At the r²SCAN on HSE06 geometries level, the point defect V_O in monoclinic HfO2 (charge +1, spin 1/2, on the O site with 3 Hf at a mean 2.08 Å, about C1 symmetry, nucleus: O with 3 Hf at 2.05 to 2.11 Å, 3.65 Å from the atom with the most spin) shows an e²qQ/h for ¹⁷O of 0.76 MHz and a spin density integrated over the atom's Voronoi cell of 0.043 electrons. At the r²SCAN on HSE06 geometries level, the point defect S_O in α-quartz SiO2 (space group P3221, No. 154) (charge +1, spin 1/2, about C1 symmetry, nucleus: O with 2 Si at 1.59 to 1.63 Å, 2.87 Å from the atom with the most spin) shows an e²qQ/h for ¹⁷O of -4.71 MHz and a spin density integrated over the atom's Voronoi cell of 0.036 electrons.